Computed values

amorphous In-Ga oxide (In:Ga = 1:2), Ga atom (with a share of the trapped electrons; neighbours O at 1.86, 1.91 and 2.28 Å; H at 1.79 Å; nearest metal Ga at 2.47 Å; 1.38 Å from the defect) at an O vacancy holding one H (charge -1; as H on metal; the missing O was bonded to 2 Ga; nearest metals Ga at 1.4 Å, Ga at 1.7 Å, Ga at 2.6 Å, In at 2.9 Å and In at 3.5 Å); DFT (r2SCAN) (remark: a learned potential made the glass; metals trap two of the electrons, and in HSE06 such forms are almost never as stable as charge +1); gain of s electrons in the atom's sphere (relative to the same atom without the defect) 0.06
ZrSi2 in Cmcm, Hf on Si's site, the lowest of the inequivalent sites, rich limits set by the pure elements or spontaneous vacancies, ignoring other compounds; optB86b-vdW on r2SCAN geometries (remark: not checked against measurements); solution energy (Zr-rich, Hf from bulk Hf) 0.25 eV; solution energy (Si-rich, Hf from bulk Hf) 1.26 eV
HfO2 in Pca2_1, orthorhombic, N–N complex (NO–NO), in its lowest form at each charge; hybrid DFT (HSE06) (remark: the spin is unsure; the supercell may bias an open shell's anisotropy; not checked against measurements); transition level above the valence band top at a hydrostatic volume change of -1.5% (+2/+1) 2.233 eV; transition level above the valence band top at a hydrostatic volume change of +1.5% (+2/+1) 2.324 eV; transition level above the valence band top at -2% biaxial strain in the (001) plane (+2/+1) 2.167 eV; transition level above the valence band top at +2% biaxial strain in the (001) plane (+2/+1) 2.359 eV; transition level above the valence band top at -1% strain under uniaxial stress along [100] (+2/+1) 2.228 eV; transition level above the valence band top at +1% strain under uniaxial stress along [100] (+2/+1) 2.321 eV
SiC (4H polytype, (000-1) surface, each top C singly H-terminated), etch step (*Si)3CH + CH3(g) → (*Si)3C• + CH4(g) (CH3• taking H), 0.98 nm² cell; RPBE//r2SCAN+rVV10 (remark: not checked against measurements; on the hexagonally stacked one of this polytype's two terraces); adsorption energy before reaction (negative if bound) 0.04 eV; reaction energy (from the separated reactants to the separated products) -0.41 eV; reaction energy (from the separated reactants to the adsorbed products, before desorption) -0.40 eV; desorption energy of the gaseous product -0.01 eV
amorphous In-Ga-Zn-O (In:Ga:Zn = 1:1:2), O atom (bonded to 1 Ga and 2 Zn; 3.22 Å from the defect) at an O vacancy (charge +2; the missing O was bonded to 1 Ga and 3 Zn; nearest metals Zn at 2.2 Å, Zn at 2.3 Å, Zn at 2.3 Å, Ga at 2.7 Å and Zn at 3.2 Å); HSE06 on r2SCAN geometries (remark: such values missed their lab check; a learned potential made the glass); quadrupole coupling C_Q of ¹⁷O 4.79 MHz
interstitial H at the coincidence interface of tetragonal MoSi2(110) with O-terminated α-quartz SiO2(0001), one solute atom per 1.59 nm², matched at 9:7 surface cells, rotated by 19°, SiO2 strained by 4.4% and 4%; RPBE (remark: the same calculation in r2SCAN missed its lab check; an idealized interface, with no sites tried inside the SiO2; the partner has distorted; the conductor would break within itself first; the fracture surfaces are metastable; the bare oxygen-rich face may have a lower form); Rice-Wang change in the work of separation per solute atom (negative if embrittling) (solute on the MoSi2 fracture surface) -0.09 eV
amorphous In-Ga-Zn oxide (In:Ga:Zn = 1:3:6), Zn atom (bonded to 4 O; 4.00 Å from the defect) at an O vacancy (charge +2; the missing O was bonded to 1 Ga and 2 Zn; nearest metals Zn at 1.8 Å, Ga at 2.4 Å, Zn at 2.5 Å, Zn at 2.7 Å and Ga at 2.8 Å); DFT (r2SCAN) (remark: such values missed their lab check; a learned potential made the glass; includes a lasting rearrangement of the glass); quadrupole coupling C_Q of ⁶⁷Zn -23.5 MHz; field-gradient asymmetry η 0.73
an extra Sb atom in amorphous NbN, relaxed from the largest voids, mean over sites; DFT (r2SCAN) (remark: not checked against measurements; a learned potential made the glass; an estimate, as the glass settled further at some sites; the glass settled further at some sites); solution energy (against bulk Sb) 1.68 eV
InN (000-1) face covered with adsorbed hydrogen, reaction GaH(g) + H* → GaH2* (insertion in a surface bond) at a surface N atom, H on three top atoms in four, 1.30 nm² cell; RPBE//r2SCAN+rVV10 (remark: not checked against measurements); activation barrier (from the adsorbed state) 1.20 eV; transition-state energy (relative to the separated reactants) 0.30 eV; reverse barrier 1.07 eV
OsAl in Pm-3m, cubic, suspended 0.83 nm diameter [100]-oriented nanowire, 12 atoms per repeat, as Al6Os6, 300 K, current along the wire; RPBE on rescaled r2SCAN geometries (remark: not checked against measurements; functionals differ widely on its moments; its moments gain little, and may vanish with more k-points); ballistic conductance 8.73 G₀; ballistic conductance per cross-sectional area 1.23 ×10¹⁵ S/m²; ratio to the bulk's ballistic conductance per area 0.994; ratio to the bulk's conductivity (at the same constant relaxation time) 0.580
GaN, Be–B complex (BeGa–BGa), charge 0, spin 1/2, about Cs symmetry, nucleus: Ga with 4 N at 1.94 to 2.00 Å, 2.81 Å from the atom with the most spin; r2SCAN on HSE06 geometries (remark: the isotropic part lacks core polarization; in a test radical the isotropic part was over 25% off the all-electron value); isotropic ⁶⁹Ga hyperfine coupling a -4.43 MHz; axial ⁶⁹Ga hyperfine coupling b (A∥ = a + 2b) 0.30 MHz
Al(111) (clean surface), ordered monolayer of the amine C10H6F17N (R-NH2 → RNH2*, R = 1H,1H,2H,2H-perfluorodecyl), 2.9 molecules per nm², 1 per cell; rev-vdW-DF2 (remark: not checked against measurements); work function of the uncoated surface 4.24 eV
SiGe (F-43m) with Mn on 3.12% of the Ge sites (7.3×10²⁰ cm⁻³), ordered alloy, periodic array of neutral dopants, at the undoped r2SCAN lattice, no spin-orbit coupling; DFT (r2SCAN) (remark: not checked against measurements; its carriers are neither clearly free nor bound; the valence band edge is ill-defined); shift on doping of the lowest level into which the valence band edge splits (majority spin) -0.401 eV; spectral weight of the lowest level into which the valence band edge splits (majority spin) 47 %; shift on doping of the second-lowest level into which the valence band edge splits (majority spin) 0.604 eV; spectral weight of the second-lowest level into which the valence band edge splits (majority spin) 50 %
clean MgO(100) slab, ligand transfer O* + BF3 → O-BF2* + F*, which hands F to a top Mg atom (originally bonded to 5 O), 1.41 nm² cell; r2SCAN+rVV10 (remark: the saddle may be that of another motion); F-Mg distance at the transition state (a bond that the reaction forms) 2.01 Å; B-O distance at the transition state (a bond that the reaction forms) 1.34 Å; B-F distance at the transition state (a bond that the reaction breaks) 3.90 Å; lower bound on the transition state's imaginary frequency 33 cm-1
amorphous In-Ga-Zn-O (In:Ga:Zn = 2:3:1), O atom (bonded to 1 Ga and 2 Zn; 3.54 Å from the defect) at an O vacancy holding one H (charge +1; as H on metal; the missing O was bonded to 2 In and 1 Ga; nearest metals Ga at 1.9 Å, In at 1.9 Å, In at 2.5 Å, Ga at 2.9 Å and Zn at 3.0 Å); DFT (r2SCAN) (remark: not checked against measurements; a learned potential made the glass; without the cell's charged background, about 0.2 eV higher per unit of positive charge; with the core hole its sign may differ); initial-state O 1s binding-energy shift (relative to its element's mean in the defect-free film) -0.67 eV; initial-state O 1s binding-energy shift (relative to the same atom without the defect) -0.03 eV
cleavage of SiH2Cl2* into SiHCl2* + H* on a NiSi2(111) slab terminated by Si and pre-covered by 5.2 CH2CHCH2 per nm², 1.15 nm² cell; RPBE//rev-vdW-DF2 (remark: the surface itself rearranges; the layer has a lower arrangement that the search missed; the barrier may be too high, as the path starts above the reactants' lowest state; the layer rearranges into a higher form than its reference, and a lower one may exist; the search may have missed a lower arrangement of the layer; the reactant is unbound in this method, so this means little); activation barrier from the adsorbed reactant 2.81 eV
the 180° domain wall on (010) in polar orthorhombic (Pca21) ZrO2, with the tetragonal pattern reversed and the polar layers in register, which is locally Pbca, at +1% biaxial strain across the polar axis; HSE06 on r2SCAN+rVV10 geometries (remark: not checked against measurements); wall energy 21.8 mJ/m²
amorphous Ga-Zn oxide (Ga:Zn = 5:1), O atom (bonded to 3 Ga; 3.18 Å from the defect) at an O vacancy (charge 0; the missing O was bonded to 3 Ga; nearest metals Ga at 1.6 Å, Ga at 1.7 Å, Ga at 2.1 Å, Zn at 2.8 Å and Ga at 3.0 Å); DFT (r2SCAN) (remark: not checked against measurements; a learned potential made the glass; with the core hole its sign may differ); initial-state O 1s binding-energy shift (relative to its element's mean in the defect-free film) -0.50 eV; initial-state O 1s binding-energy shift (relative to the same atom without the defect) -0.01 eV
ZnInGaO4 in R3m, B on O's site, ordered model, (3 Ga + 1 Zn)-coordinated O site, charge +3, B relaxed off the site, like an interstitial beside a vacancy; DFT (r2SCAN) (remark: its structure depends on the supercell's size); displacement of B from the lattice site 2.55 Å
bare (0001)-oriented Ru, band of the skeletal bend at C bonded to O and Ru (mixed with the skeletal bend at Ru bonded to C and 9 Ru; 2 modes per cell) at the reacting site before the step W(CO)5* → W(CO)4* + CO* (earlier: W(CO)6 dissociates at its bond to CO), 1.0 nm² cell; DFT-PBEsol (remark: such values missed their lab check in r2SCAN+rVV10); harmonic wavenumber (intensity-weighted mean) 416 cm-1
hexagonal La2O3 in P-3m1, trigonal, vacancy–Hf complex (VO–HfLa), charge 0, spin 1/2, on the O site with 4 La at a mean 2.39 Å, about Cs symmetry, nucleus: Hf with 4 O at 2.04 to 2.19 Å, part of the defect, 3.49 Å from the atom with the most spin; DD-PBE0 on HSE06 geometries (remark: hardly checked against measurements for such a metal; this charge is never the stable one; the isotropic part lacks core polarization); isotropic ¹⁷⁷Hf hyperfine coupling a -107 MHz; axial ¹⁷⁷Hf hyperfine coupling b (A∥ = a + 2b) 2.73 MHz
H interstitial in amorphous In-Ga-Zn-O (In:Ga:Zn = 10:1:1); HISS (remark: a learned potential made the glass; not checked against measurements); standard deviation over sites of the lowest single-hop barrier (charge +1, the proton moves to another O) 0.29 eV
decomposition of CH3CH2I* into CH2CH2I* and H* over Ir(111) with MeCp preadsorbed at 1.9 × 10¹⁴ cm⁻², 1.61 nm² cell; rev-vdW-DF2 (remark: not checked against measurements); reaction energy (each species adsorbed separately) -0.01 eV
individual Cd atom on a free-standing 1H-WSe2 monolayer in which O occupies one Se site of the upper Se plane; RPBE on r2SCAN+rVV10 geometries (remark: the same calculation in r2SCAN+rVV10 missed its lab check); binding energy (at its deepest site, against the free atom, positive if bound) -0.23 eV; energy relative to the free atom (at the transition state for passing through) 6.48 eV; energy relative to an adatom on the pristine sheet (at its deepest site) 0.08 eV; energy relative to an adatom on the pristine sheet (at the transition state for passing through) 6.34 eV
W in Im-3m, cubic, ordered V-for-W substitution (1 per 16 W sites), neutral W15V cell of symmetry Pm-3m; RPBE; mean lattice constant a (of the host's cell) 3.185 Å
rutile SnO2, In–Ga complex (InSn–GaSn), charge -1, spin 1/2, about Cs symmetry, nucleus: O with 1 Ga at 2.13 Å, 1 Sn at 2.16 Å and 1 In at 2.28 Å, with the most spin; hybrid DFT (HSE06); principal ¹⁷O hyperfine value (smallest in size) 81.3 MHz; principal ¹⁷O hyperfine value (middle in size) 82.9 MHz; principal ¹⁷O hyperfine value (largest in size) -317 MHz; core-polarization part of the isotropic ¹⁷O hyperfine coupling 115 MHz
cyclo[CCH(O)CH2CH2CHCHCH2CH2] adsorbed on Rh(100); RPBE//rev-vdW-DF2 (remark: the same calculation in rev-vdW-DF2 missed its lab check); formation energy (against H2O(g), CH4(g) and H2(g)) 9.86 eV
adsorbate-free Co (0001) facet, surface Co atom (bonded to 9 Co, and to Cl of the adsorbate; level with the adsorbate-free surface's top heavy atom; one of 8 alike) beside reacted InCl3 (split into In (on Co) and 3 × Cl (on Co)), coverage 1.19 per nm²; PBEsol ΔSCF on r2SCAN+rVV10 geometries (remark: its lab check passed, but had no case like this; other products may be lower; about the mean of a spin-split line); core-level Co 2p3/2 binding-energy shift (relative to the substrate's own line) -0.22 eV
Al(C2H5)2(MeCp) adsorbed on Al-terminated D023-ZrAl3(110); detailed balance with unit sticking on optB88-vdW//rev-vdW-DF2 (remark: the same calculation in rev-vdW-DF2 missed its lab check on binding energies; some starts fell apart, so it may be short-lived); log10 of the desorption rate constant in s⁻¹ (200 °C) 5.0; log10 of the desorption rate constant in s⁻¹ (300 °C) 7.3; log10 of the desorption rate constant in s⁻¹ (400 °C) 8.8
amorphous In-Zn-O with In:Zn = 1:5, O atom (bonded to 4 Zn; 2.92 Å from the defect) at an O vacancy holding one H (charge -1; as H on metal; the missing O was bonded to 1 In and 3 Zn; nearest metals Zn at 1.8 Å, Zn at 2.0 Å, Zn at 2.2 Å, In at 2.7 Å and Zn at 3.0 Å); DFT (r2SCAN) (remark: not checked against measurements; a learned potential made the glass; it may ionize in a larger cell; metals trap two of the electrons, and in HSE06 such forms are almost never as stable as charge +1; includes a lasting rearrangement of the glass; without the cell's charged background, about 0.2 eV higher per unit of positive charge; with the core hole its sign may differ); initial-state O 1s binding-energy shift (relative to its element's mean in the defect-free film) -0.12 eV; initial-state O 1s binding-energy shift (relative to the same atom without the defect) 0.05 eV
Mn_4/ML-MoSe2 (ML = monolayer), unreacted with the surface; HSE06+D3(BJ)//r2SCAN+rVV10 (remark: the same calculation in r2SCAN+rVV10 missed its lab check); energy of the heaped or upright form less the flat-lying form -0.13 eV
amorphous In-Ga-Zn-O (In:Ga:Zn = 3:2:1), O atom (of a hydroxyl; neighbours Zn at 2.03 Å (which has 3 O), In at 2.23 Å (6 O); H at 0.985 Å; 0.98 Å from the defect) at interstitial H (charge +1; as a hydroxyl; nearest metals Zn at 2.4 Å, In at 2.6 Å, Zn at 2.8 Å, Ga at 3.2 Å and Ga at 3.4 Å); DFT (r2SCAN) (remark: such values missed their lab check; a learned potential made the glass; the sign means little, as η is near 1); quadrupole coupling C_Q of ¹⁷O 5.24 MHz; field-gradient asymmetry η 0.80